First-principles data

With r2SCAN+rVV10, we obtain for ZnS in the flat-layer P6_3/mmc-type hexagonal structure (planarity imposed), 41.7% of cation sites occupied by Mg (stress-free, one quasi-random Zn28Mg20S48 cell) an effective coordination number of Zn of 3.7, a mean bond distance of Zn to its bonded neighbours of 2.352 angstrom, an effective coordination number of Mg of 4.5, a mean bond distance of Mg to its bonded neighbours of 2.492 angstrom, an effective coordination number of S of 4.0 and a mean bond distance of S to its bonded neighbours of 2.408 angstrom.
Calculations on Pca2₁ ZrO2 with 6.25% Tm on cation sites, compensated by vacancies on 1.56% of O sites (stress-free, one quasi-random Zr30Tm2O63 cell) with HSE (remark: not checked against measurements) yield a K_VRH of 204 GPa and an isotropic aggregate shear modulus, (G_V + G_R)/2 of 100 GPa.
Calculations on a surface Ir atom (bonded to H and 9 Ir; 1.2 Å below the adsorbate-free surface's top heavy atom) beside reacted SiH3(NEt2) (split into C4H11NSi (on Ir and O), OH (with O from the slab, with no bond to the surface) and H (on Ir)) on Ir(111), with a quarter layer of O in fcc hollows (2×2) (coverage 0.98 per nm²) with r2SCAN on r2SCAN+rVV10 geometries (remark: other products may be lower) yield an Ir Bader charge (ground state) of -0.03 e and a Bader charge on core-ionised Ir, counting the hole's positive charge of -0.21 e.
With RPBE//rev-vdW-DF2, we obtain for adsorbed Ru(acac)2(CO)2 → adsorbed Ru(CH3C(O)CHC(CH2)O)(acac)(CO)2 + adsorbed H on Ru(0001) pre-covered by NH at 5.7 nm⁻² (1.59 nm² cell, acac: acetylacetonate) (remark: any barrier to entering the layer is left out) an E_TS relative to the gas-phase reactant of 1.48 eV.
Calculations on a C atom (in C7H10HfN; bonded to H, 2 C and Hf; one of 5 alike) of the adsorbed product of the step O-Hf(C5H5)(NMe2)2* → O-Hf(C5H5)(NMeCH2)* + HNMe2 (earlier: HfCp(NMe2)3 binds at O-H and loses NMe2 as HNMe2) on silanol-terminated SiO2 (α-cristobalite, (101) face) with 4.9 single ≡Si–OH sites per nm² (coverage 0.61 per nm²) with r2SCAN ΔSCF on r2SCAN+rVV10 geometries (remark: not checked against measurements; the product may have lower forms) yield a C 1s core-level shift with respect to C bound to H, 2 C and Hf in gas-phase CpHf(NMe2)3 of -0.07 eV.
Calculations on the reaction Ti(N(CH3)2)3(Cp)* → Ti(cyclo[CCHCHCHCH])(N(CH3)2)3* + H* on Si-terminated C54-TiSi2(111) precovered with 7.7 CH3 per nm² (1.82 nm² cell) with r2SCAN+rVV10//rev-vdW-DF2 (remark: the same calculation in rev-vdW-DF2 missed its lab check on clean surfaces' barriers; the surface itself rearranges; an adsorbed state may be short-lived; the barrier may be too high, as the path starts above the reactants' lowest state; the layer rearranges into a higher form than its reference, and a lower one may exist) yield an E_a from the adsorbed reactant of 2.81 eV.
Calculations on Ni on La's site in hexagonal La2O3 [P-3m1] (net spin 5 μB at charge +2 and 4 μB at charge +1) with r²SCAN (remark: the same atoms are lower as another defect; the spin is unsure; the host also self-traps holes; such barriers missed their lab check, and real ones can be far lower) yield a classical activation energy for hole capture at charge +1, from the CC diagram of 0.09 eV.
With ωB97X-D3(BJ), we obtain for the product complex of the gas-phase ligand exchange Cu(iPr-amd) + SiH(CH3)3 → CuH + Si(CH3)3(N(C(CH3)(NCH(CH3)2))(CH(CH3)2)) (singlet; iPr-amd: N,N'-diisopropylacetamidinate) a d(Cu–N) for the bond broken by the reaction of 1.96 angstrom, a Cu-N Mayer bond order (bond broken by the reaction) of 0.42, a d(Si–H) for the bond broken by the reaction of 4.14 angstrom, a Si-H Mayer bond order (bond broken by the reaction) of 0.00, a Cu-H bond distance (bond that forms during the reaction) of 1.52 angstrom and a Mayer bond index of the Cu-H bond that the reaction creates of 0.98.
With ωB97X-D3(BJ), we obtain for the product complex of the gas-phase protolysis ScCp2Cl + HI → ScCpClI + CpH (singlet) a S_rel (298 K, 1 bar, separated reactants as zero) of -141.0 J/(mol K) and a Hirshfeld group charge Q of the atoms originating from the first reactant of 0.20 e.
Calculations on a N antisite on the B site (NB) in h-boron nitride [P63/mmc] (at the measured lattice, charge -1, spin 1/2, about Cs symmetry, nucleus: B with 3 N at 1.43 to 1.44 Å, 2.43 Å from the atom with the most spin, mean of 2 alike) with HSE (remark: a lower, rearranged state exists; in a test radical the isotropic part was over 25% off the all-electron value) yield a principal ¹¹B hyperfine coupling constant of smallest magnitude of 12.8 MHz, an intermediate-magnitude principal value of the ¹¹B hyperfine tensor of 13.8 MHz, a largest-magnitude principal value of A(¹¹B) of 19.5 MHz and a core-polarization contribution to the ¹¹B isotropic hyperfine coupling constant of -1.07 MHz.
With LAK on r2SCAN geometries, we obtain for GaAs (space group F-43m) doped with 3.4×10²⁰ cm⁻³ Ca occupying 1.56% of the Ga sublattice (periodic array of neutral dopants, at the undoped r2SCAN lattice, no spin-orbit coupling) (remark: not checked against measurements) a number of free holes contributed by each dopant atom of 1.
With B3LYP-D4/C-PCM, we obtain for aqueous SiF3-C2H5 (before any attack on the bond shown by the dash) a Si-C bond distance (bond to the leaving group) of 1.823 angstrom.
Calculations on an intermediate complex in the ligand exchange MoCl4 + Al(C2H5)3 → Mo(C2H5)Cl3 + Al(C2H5)2Cl in the gas phase (triplet, with both the old and the new bonds) with ωB97X-V yield an Al-Cl bond distance (bond that forms during the reaction) of 2.21 angstrom and a Mayer bond index of the Al-Cl bond that the reaction creates of 0.77.
Calculations on the gas-phase dissociative ionization e⁻ + TeH(OtBu) → Te(OtBu)⁺ + H + 2 e⁻ with CCSD(T)//ωB97X-D3(BJ) (remark: not checked against measurements) yield a thermodynamic threshold (T = 0 K) of 10.54 eV.
Calculations on the reaction Si-H* + InMe3 → Si-InMe2* + CH4 (ligand exchange on a hydrogen-ended surface) on Si0.5Ge0.5(100)-(2×1) slab whose dimer atoms each carry one H (1.22 nm² cell) with transition-state theory on ωB97M-V//r2SCAN+rVV10 with a CCSD(T) cluster correction (remark: not checked against measurements; one random arrangement of the alloy) yield a log10 of the reaction rate per free site in s⁻¹ from the gas at 1 Torr and 100 °C of -10.5, a log10 of the reaction rate per free site in s⁻¹ from the gas at 1 Torr and 200 °C of -8.3, a log10 of the reaction rate per free site in s⁻¹ from the gas at 1 Torr and 300 °C of -6.9, a log10 of the reaction rate per free site in s⁻¹ from the gas at 1 Torr and 400 °C of -5.8, a log10 of the rate constant in s⁻¹ from the adsorbed state at 100 °C of -5.0 and a log10 of the rate constant in s⁻¹ from the adsorbed state at 200 °C of -1.3.
With r2SCAN+rVV10, we obtain for a Cl atom (bonded to Cu of the surface) of reacted SiHCl3 (split into Cl2HSi (on Cu and O) and Cl (on Cu)) on bare Cu2O(111) (coverage 0.81 per nm²) (remark: another termination may be more stable; the surface is metastable, as it has a lower form; includes a rearrangement of the slab; other products may be lower) a bond length between adsorbate Cl and surface Cu of 2.10 angstrom and a height relative to the topmost heavy atom of the surface before adsorption of 1.3 angstrom.